First-principles data

| Crystal | Space group | Case | Method | Displacement of the Si atom from the lattice site (charge +6) [Å] |
|---|---|---|---|---|
| rhombohedral IGZO | R3m | Si_O defect, substitutional site 3a, first coordination shell 1 × Zn and 3 × In, average site-to-neighbour distance 2.13 Å | r2SCAN | 2.04 |